formula & case & functional & remark & result \\
\hline
gas-phase dissociative electron attachment e⁻ + Sb(SiMe3)Cl2 → SbCl2 + SiMe3⁻ & - & PBE0-D3(BJ)//ωB97X-D3(BJ) & not checked against measurements & reaction threshold energy from thermochemistry at 0 K 1.81 eV \\
Rh_4 cluster on α-cristobalite SiO$_2$(101) (4.9 NH$_2$/nm²) & lowest form found, unreacted with the surface & rev-vdW-DF2 & the same calculation in r2SCAN+rVV10 missed its lab check; may include a change of the surface itself; rests on an intact structure that is metastable against reacting with the surface; the surface is metastable, as it has a lower form & energy gain per atom on clustering of isolated adatoms (positive if clustering is favorable) 0.90 eV; ΔE for detaching one adatom to infinite separation on the surface 1.74 eV; energy per atom relative to the bulk metal 2.74 eV; mean adsorption energy per atom relative to free atoms (positive = exothermic) 3.38 eV; fragmentation energy, N → 2 + 2 atoms, both fragments adsorbed 0.75 eV \\
SiI4 adsorbed on bare monoclinic HfO2(-111) & coverage 0.76 per nm², intact & r²SCAN+rVV10 & at best metastable, as a reacted form is lower in r2SCAN+rVV10 & net QTAIM charge of the adsorbate 0.07 e; vacuum level shift upon adsorption -0.38 eV \\
amorphous In-Ga mixed oxide with a molar In-to-Ga ratio of 3:1 & In atom (bonded to 6 O at 2.05 to 2.49 Å), defect-free, quenched sample 7 & r²SCAN with semicore states & such values missed their lab check, which had only other elements; a learned potential made the glass & C_Q(¹¹⁵In) -216 MHz \\
an O vacancy with added SH near the interface of amorphous SiO2 on amorphous InGaZnO4 & 0.8 Å into the amorphous InGaZnO4 from interface 1 & HSE06 & one site in one model; a metastable level; the passivant doesn't stay bonded at the defect; includes a wider rearrangement of the stack; an unsure charge correction; this method missed its lab check & E(+4/+3) − E$_V$, with E$_V$ of amorphous InGaZnO$_4$ 1.43 eV \\
Al2SiO5 on GaN(0001) & Ga atom (bonded to 3 N at 1.91 to 1.93 Å and 1 S at 2.23 Å; bonded to the added S; 1.7 Å into the GaN from the interface at the N face (000-1) of GaN) at an N dangling bond (backed by three Ga) with S in place of the N (charge +1; spin moment 1 μB; 0.6 Å into the GaN from the interface at the N face (000-1) of GaN) in a stack & HSE06 ΔSCF & atoms' shifts narrowly missed their lab check; one small model of the interface; the mean of any spin-split line; its carriers may lie in a trap of the stack's own & Ga 2p core-level shift relative to the mean binding energy inside defect-free GaN 0.43 eV \\
gaseous GeMe3Et & name: ethyltrimethylgermane & binary-encounter-Bethe (BEB) theory on G0W0 levels//ωB97X-D3(BJ) & not checked against measurements & Maxwellian-averaged ionization rate coefficient at an electron temperature of 2 eV 4.3e-16 m³/s; Maxwellian-averaged ionization rate coefficient at an electron temperature of 3 eV 3.8e-15 m³/s; Maxwellian-averaged ionization rate coefficient at an electron temperature of 5 eV 2.6e-14 m³/s; Maxwellian-averaged ionization rate coefficient at an electron temperature of 10 eV 1.4e-13 m³/s \\
the reaction NHN* → N2* + H* on Pt(111) & - & harmonic transition-state theory on optB88-vdW//rev-vdW-DF2 & the same calculation in rev-vdW-DF2 missed its lab check on barriers; the saddle is mainly another motion than the bond's breaking & log₁₀ of the forward rate constant k$_f$ (s⁻¹) at 200 °C 6.6; log₁₀ of the forward rate constant k$_f$ (s⁻¹) at 300 °C 7.9; log₁₀ of the forward rate constant k$_f$ (s⁻¹) at 400 °C 8.8; 300 °C reverse rate constant per site at unit coverages, log10(k/s⁻¹) -3.3 \\